With optB88-vdW//rev-vdW-DF2, we obtain for CH2CH adsorbed on Al-terminated Al3Ti(110) (remark: the same calculation in rev-vdW-DF2 missed its lab check) a reaction energy of formation from gaseous CH₄ and gaseous H₂ of 2.12 eV. Calculations on a C atom (bonded to 3 H and N; one of 8 alike) of intact adsorbed Zr(NMe2)4 on Mo(110) surface with a 1/2 ML (2×1) oxygen overlayer in threefold sites (0.89 nm⁻² coverage) with r²SCAN ΔSCF on r²SCAN+rVV10 geometries (remark: its lab check passed, but had no case like this; partly dissociated, with a bond stretched by over 18%) yield a C 1s binding energy (referenced to the Fermi level, calibrated to one measured line) of 285.27 eV. Calculations on Ag at the fcc Rh Σ5 (210)[001] symmetric tilt GB (on a Rh site at a distance of 3.6 Å from the grain boundary plane, 1 solute atom per 0.81 nm² of boundary) with r2SCAN (remark: this method missed its lab check) yield an energy change on moving the solute from a substitutional site in bulk Rh to the segregation site of -0.10 eV. With LAK on r²SCAN geometries, we obtain for an In atom (bonded to 6 O at 2.14 to 2.24 Å) in amorphous InGaZnO4 (cooled at 270 K/ps) (defect-free, quenched sample 3) (remark: such values missed their lab check, which had only other elements; a learned potential made the glass) a QCC C_Q for In-115 of -81 MHz. Calculations on the breaking of the Si-Ge bond in a cluster model of SiGe, SiH₂(OH)-Ge(SiH₃)₃, on reaction with OH⁻ in the aqueous phase (direct reaction in 1 M etchant without forming an adduct, 3 extra explicit solvent waters) with PBE0-D3(BJ)/SMD//B3LYP-D4 (remark: this method missed its lab check) yield a Gibbs free energy of the reactant complex relative to the separated reactants at 25 °C of -17.4 kJ/mol, a ΔG‡(TS1) from separated reactants for Si–O formation, Si–Ge cleavage and H transfer at 25 °C of 46.4 kJ/mol, a Gibbs free energy change from the separated reactants to the bond-cleaved intermediate bearing a new group on the central atom at 25 °C of -54.4 kJ/mol, a relative Gibbs energy of TS2 (hydrogen transfer, 25 °C, separated reactants as zero) of -21.4 kJ/mol and a G_rel of the product complex (25 °C, reference: infinitely separated reactants) of -61.2 kJ/mol. With PBEsol on r²SCAN+rVV10 geometries, we obtain for tetragonal (P4mm) PbTiO₃(001) sandwiched between short-circuited Cr(001) electrodes (abrupt interfaces, bcc Cr metal strained to match a single-domain, TiO₂-terminated film of 17 cation planes) (remark: not checked against measurements; carriers spilled into the film in r2SCAN+rVV10, so barriers and fields reflect a pinned band edge, not the interface) a through-thickness electric field in the film (positive along P, negative against it) of -1.4 MV/cm. With PBE0-D3(BJ), we obtain for the gas-phase reaction SiH2Br2 + H2O → SiHBr2(OH) + H2 a modulus of the imaginary harmonic frequency of the transition structure of 1349 cm^-1, an O-H distance of the breaking bond at the TS of 1.132 Å, a Si-H distance of the breaking bond at the TS of 1.698 Å, a forming H-H bond length in the transition state of 1.142 Å and a r‡(Si···O), forming of 1.804 Å. Calculations on molybdenum cluster containing 5 atoms, supported on aluminum(111) (most stable structure located, not reacted with the substrate) with r²SCAN+rVV10 (remark: this method missed its lab check; rests on an intact structure that is metastable against reacting with the surface) yield a −E_form per atom of the adsorbed cluster, relative to isolated adatoms (positive = stable) of 1.44 eV, a detachment energy of one atom to an isolated adatom of 1.79 eV, an E/atom above the bulk metal of 1.96 eV, an average binding energy per atom of the supported cluster, free-atom reference (positive = bound) of 4.03 eV and an energy to split into supported clusters of 3 and 2 atoms of 1.74 eV. With r²SCAN + one-dimensional multiphonon theory with HSE06 coupling, we obtain for a vacant silicon site (VSi) in zircon-type HfSiO₄ (M_tot = 1 μ_B at q = -3, M_tot = 0 μ_B at q = -4, metastable state at q = -3) (remark: one charge is never the lowest (negative U); an unsure charge correction; from an extrapolated curve; other routes probably dominate; such values missed their lab check badly, and real capture can be far faster) a hole capture cross section by direct multiphonon emission at 300 K for the defect in charge state -4 of 4e-19 cm². Calculations on the reaction O-[C3H9Si]* + HfI4 → O-HfI3* + [C3H9Si]I at a full inhibitor layer of (dimethylamino)trimethylsilane (bound by SiMe3(NMe2) + H* → SiC3H9* + C2H7N; 2.8 per nm²) on a-SiO₂ slab with 4.1 surface OH per nm² (1.45 nm² of surface per supercell) with r²SCAN+rVV10 (remark: not checked against measurements; one patch of a glass that a learned potential made; the slab has a lower form) yield an apparent activation energy relative to the separated reactants of 1.61 eV, an activation energy Ea referenced to the adsorbed state of 2.04 eV, a final-state energy with products adsorbed, relative to reactants at infinite separation of -0.12 eV and a reaction energy from the separated reactants to the separated products of -0.41 eV. With transition-state theory on rev-vdW-DF2//r²SCAN+rVV10, we obtain for the reaction Hf(NMe2)4 → C8H23HfN4* + H* (by C-H scission; Hf(NMe2)4 = tetrakis(dimethylamido)hafnium) at a full inhibitor layer of C6H6 (bound by C6H6 → C6H6*; 2.5 per nm²) on bare Ru(0001) surface (in-plane cell area 1.57 nm², pressure of the gas 10 Pa) (remark: not checked against measurements; includes a rearrangement of the surface; the inhibitors move aside, over an unknown barrier; with estimated vibrations) an Arrhenius activation energy at 250 °C, relative to the adsorbed state of 1.56 eV, a lg(k/s⁻¹) for the reaction starting from the adsorbed state, 250 °C of -6.4, a common logarithm of the rate coefficient for the reverse process (per second) at 250 °C of 4.3 and a lg of the reactive collision probability at the surface at 250 °C of -19.9. Calculations on the polar o-phase of ZrO₂ (Pca2₁) ((001) film at -2% in-plane biaxial strain, single-domain switching, cross-plane oxygen motion through Pbcm) with r2SCAN (remark: not checked against measurements) yield a polarization reversal barrier of 132.4 meV per formula unit and a Ps = ΔP/2 along the c axis of 65.3 μC cm⁻². Calculations on the reaction Ga(hfac)* + 2 F* → Ga vacancy + GaF2(hfac)(g) at a top Ga atom (originally bonded to 3 F and 2 O) on fluorinated beta-Ga₂O₃(010), 11.6 F/nm² (periodic surface cell, 1.37 nm² in area) with HSE06-D3(BJ)//r²SCAN+rVV10 (remark: not checked against measurements; a state may be metastable; the surface is metastable, as it has a lower form) yield a desorption energy (E_des) of the etch product of 4.12 eV. With r2SCAN, we obtain for an interstitial iridium atom (Irᵢ) in 4H-SiC (total spin moment of 0 μB in the +3 charge state and 1 μB in the +2 charge state) (remark: one charge is never the lowest (negative U); this method missed its lab check) an E(3+/2+) - E_VBM of 0.91 eV and an E_CBM - E(3+/2+) of 1.70 eV. Calculations on the gas-phase reaction Si(NHEt)(NMe2)3 → Si(NH2)(NMe2)3 + C2H4 with ωB97M(2)//PBE0-D3(BJ) (remark: not checked against measurements) yield a reaction enthalpy ΔHr at T = 298 K of 70.8 kJ/mol. With r²SCAN+rVV10, we obtain for the reaction Sr-O + H2O → Sr-OH + H-O of one molecule with one Sr-O bond in amorphous SrTiO3 (at one 2.41 Å bond picked for a low product, with the attacked Sr bonded to 7 O, and the leaving O to 1 Ti and 3 Sr at angles of 98°, 112° and 116° to the bond, before the molecule comes) (remark: a learned potential made the glass) an attacked-Sr Bader charge of 1.63 e and an atoms-in-molecules (AIM) net charge of the leaving oxygen of -1.29 e. With PBEsol ΔSCF on r²SCAN+rVV10 geometries, we obtain for an O atom (in a molecule with no bond to the surface; bonded to C; accepting 2 H bonds from O) of intact adsorbed HCOOH on (0001)-oriented α-Al₂O₃ with its surface hydroxylated to 15.3 bridging OH per nm² (0.73 nm⁻² coverage) an O 1s core-level binding energy (CLBE, from the surface's pre-adsorption vacuum level, aligned to one measured peak) of 536.98 eV and an O 1s chemical shift referenced to the substrate's own O 1s line of 2.64 eV. Calculations on HI adsorbed on the Ni/Si-terminated NiSi(111) surface with detailed balance with unit sticking on optB88-vdW//rev-vdW-DF2 (remark: the same calculation in rev-vdW-DF2 missed its lab check on binding energies; some starts fell apart, so it may be short-lived) yield a log10 k_des (s⁻¹) at 200 °C of 10.6, a log10 k_des (s⁻¹) at 300 °C of 11.2 and a log10 k_des (s⁻¹) at 400 °C of 11.6. Calculations on Cl interstitial in amorphous In-Ga-Zn-O (In:Ga:Zn = 3:2:1) (site with chloride when q = -1, Cl–In bond lengths 2.66 and 2.75 Å, n-type limit with EF at the CBM, vs. 1/2 Cl₂) with r2SCAN (remark: a learned potential made the glass; not checked against measurements; one site in one model; includes a lasting rearrangement of the glass) yield a ΔEf (charge -1) of -0.04 eV. With HSE06 on r²SCAN geometries, we obtain for an O atom (bonded to 2 In and 1 Zn; 3.76 Å from the defect) at interstitial H (charge +1; as a hydroxyl; nearest metals Ga at 2.3 Å, Zn at 2.4 Å, Ga at 2.7 Å, Zn at 2.9 Å and Ga at 3.6 Å) in amorphous phase of In-Ga-Zn-O with 1:1:2 cation stoichiometry (remark: such values missed their lab check; a learned potential made the glass) an electric quadrupole coupling constant C_Q of the O-17 nucleus of 4.04 MHz. With RPBE, we obtain for the (101)[010] symmetric tilt grain boundary in C11b MoSi2 (remark: not checked against measurements) an interfacial energy of the grain boundary of 0.603 J m-2. With r²SCAN-D4//ωB97X-D3(BJ), we obtain for the gas-phase dissociative ionization e⁻ + ZrF3(NMe2) → ZrF2(NMe2) + F⁺ + 2 e⁻ (remark: not checked against measurements) a thermochemical onset at 0 K of 24.13 eV. With binary-encounter-Bethe (BEB) theory on Hartree-Fock orbitals with an ωB97M-V threshold, we obtain for gaseous TeF5 (name: tellurium pentafluoride) (remark: not checked against measurements) a total electron-impact ionization cross section Q_ion(12 eV) of 0.000489 Å², a total electron-impact ionization cross section Q_ion(15 eV) of 0.0892 Å², a total electron-impact ionization cross section Q_ion(20 eV) of 0.425 Å², a total electron-impact ionization cross section Q_ion(30 eV) of 2.67 Å², a total electron-impact ionization cross section Q_ion(50 eV) of 5.46 Å² and a total electron-impact ionization cross section Q_ion(70 eV) of 6.76 Å². With LAK on r²SCAN geometries, we obtain for an In atom (neighbours O at 2.14, 2.17, 2.25, 2.27 and 2.64 Å; nearest metal Zn at 2.84 Å; 1.81 Å from the defect) with the most spin in its sphere at an O vacancy (charge +1; the missing O was bonded to 2 In and 1 Zn; nearest metals Zn at 1.7 Å, In at 1.8 Å, In at 2.3 Å, In at 3.3 Å and Zn at 3.6 Å) in amorphous In-Zn-O with In:Zn = 1:2 (remark: a learned potential made the glass; this form is never the stable one in HSE06) a local s spin magnetization inside the PAW sphere of 0.075 electrons, a l = 1 projected spin population in the atom's PAW augmentation sphere of 0.073 electrons and a spin-up minus spin-down d occupation in the atom's PAW sphere of 0.006 electrons. Calculations on a pseudomorphic Ru film on Au(100) with rev-vdW-DF2 (remark: the same calculation in r2SCAN+rVV10 missed its lab check on wetting) yield an incremental formation energy per atom of layer 1 vs. unstrained bulk metal (negative values indicate wetting) of 2.06 eV, a ΔEf (ML 2) per atom vs. unstrained bulk metal of -0.38 eV, a ΔEf (ML 3) per atom vs. unstrained bulk metal of 0.86 eV, a change in surface energy on adding the first monolayer, relative to the bulk metal of 3.87 J m-2, an adsorption energy per atom of the first monolayer, free-atom reference (positive = exothermic) of 5.10 eV and an overlayer-to-subsurface energy difference per atom, E_sub − E_surf, for the first ML capped by one substrate layer of -0.86 eV. With LDA, we obtain for Ce-doped monoclinic HfO₂ (P21/c) with 12.5% of cation sites substituted (εxx = εyy = 0% referred to the polar phase's (001) plane, this phase's own lowest-energy orientation, one SQS realization, Hf₂₈Ce₄O₆₄) (remark: not checked against measurements) a calculated bandgap (counting any defect levels) of 2.24 eV. With HSE06, we obtain for wurtzite AlN with Mg on 25% of the cation sites and Hf on 25% of the cation sites (stress-free, one quasi-random Al24Mg12Hf12N48 cell) a static k value perpendicular to the c-axis at fixed strain of 9.28 and an εzz (static, z ∥ c) at constant strain of 14.77. Calculations on Pt(MeCp)Me3 adsorbed on bare θ-TaN(0001), ending in Ta (coverage 1.12 per nm², intact) with r²SCAN+rVV10 (remark: this method missed its lab check; partly dissociated, with a bond stretched by over 18%; the surface is metastable, as it has a lower form; at best metastable, as a reacted form is lower in r2SCAN+rVV10) yield an adsorption energy E_ads (negative = exothermic) of -3.32 eV. With r²SCAN+rVV10, we obtain for the reaction Ni(acac)* + Cl* + Hacac(g) → Ni(acac)2* + HCl(g) at a top Ni atom (originally bonded to 5 Cl) on NiCl2(10-14) (1.44 nm² cell) (remark: not checked against measurements) a reaction energy of ligand uptake of 0.19 eV. Calculations on polar orthorhombic (Pca21) Hf0.5Zr0.5O2 with La on 6.25% of the cation sites, Ce on 3.12% of the cation sites and compensating vacancies on 1.56% of the O sites (stress-free, one quasi-random Zr15Hf14La2CeO63 cell, single domain, axis 1 the long one and 3 along the polarization as counted from fluorite) with HSE06 (remark: not checked against measurements) yield a d33 of -1.9 pm/V, a d31 of -3.9 pm/V, a d32 of -2.0 pm/V, a d15 of -4.6 pm/V, a d24 of 6.6 pm/V and a piezoelectric strain coefficient d33,f of a laterally clamped film, along c of -3.60 pm/V. With r2SCAN, we obtain for a Zn atom (neighbours O at 1.94, 1.94 and 2.00 Å; nearest metal Ga at 2.96 Å; 1.93 Å from the defect) at an O vacancy (charge +1; the missing O was bonded to 1 Ga and 2 Zn; nearest metals Ga at 1.8 Å, Zn at 1.9 Å, Zn at 2.6 Å, Zn at 2.8 Å and Zn at 2.9 Å) in amorphous Ga-Zn-O with Ga:Zn = 1:5 (remark: a learned potential made the glass; this form is never the stable one in HSE06) a local s spin magnetization inside the PAW sphere of 0.017 electrons, a l = 1 projected spin population in the atom's PAW augmentation sphere of 0.029 electrons and a spin-up minus spin-down d occupation in the atom's PAW sphere of 0.014 electrons. Calculations on the decomposition of chemisorbed or physisorbed CoH(PF₃)₂ to surface-bound Co(PF₃)₂ and H on Co/Si-terminated CoSi(100) with harmonic transition-state theory on rev-vdW-DF2 (remark: this method missed its lab check on barriers) yield a log10 of the forward rate constant in s⁻¹ at 200 °C of 8.9, a log10 of the forward rate constant in s⁻¹ at 300 °C of 9.7 and a log10 of the forward rate constant in s⁻¹ at 400 °C of 10.3.